Simulation summary

(OH + H)/GaN(10-10) (one Ga-OH bond per top Ga, one N-H bond per top N), surface Ga atom (bonded to 3 N, and to Cl of the adsorbate; 1.7 Å below the adsorbate-free surface's top heavy atom) beside reacted SiMe3Cl (split into C3H10OSi (with OH from the slab, with no bond to the surface) and Cl (on Ga)), coverage 1.01 × 10¹⁴ cm⁻² by r2SCAN+rVV10 (remark: other products may be lower) → min. Ga-N bond distance 1.93 Å, maximum bond distance r_max(Ga–N) 1.94 Å, r(Ga_surf–Cl_ads) 2.19 Å